We ran r2SCAN+D3(BJ) on a neutral O vacancy (site 2 of 3) in KNaGeO3 (Pna21) (48-atom cell) and found that its calculated widest gap near the Fermi level is 3.104 eV and its calculated gap between filled and empty levels is 3.104 eV.
When IrVNbTi(110) (F4̄3m) (8.7 Å thick film) is calculated with r2SCAN+SOC, the density of states within about 0.2 eV of the Fermi level is 0.934 states/eV per atom.
When HfCuSn (P4/nmm) is calculated with r²SCAN, the density of states within about 0.4 eV of the Fermi level is 0.386 states/eV per atom.
When an ultrathin sheet of Sc₂SbAsSTe₅ is calculated with r²SCAN (remark: doubtful), the ionization potential is 5.08 eV.
When Ti₂ZrGeO₈(100) (Cmm2) (9.7 Å thick film) is calculated with rigid-ion Morse (force field), the surface energy is 1.92 J/m2.
When a film with its surfaces parallel to the (110) planes of FeNi (~9 Å thick ({100} of the parent cubic lattice)) is calculated with vdW-DF-cx, the work function is 4.43 eV.
When a neutral vacancy on the Cl sublattice in InAgFr₂Cl₆ (Fm3̄m) (relative to the pure elements, supercell of 40 atoms) is calculated with HSE (remark: doubtful: it includes the strain energy of another functional's geometry), the formation energy is 2.70 eV.
We ran optB88-vdW on silicon(IV) sulfide (SiS₂) (Pna2₁) and found that its calculated band gap is 3.09 eV.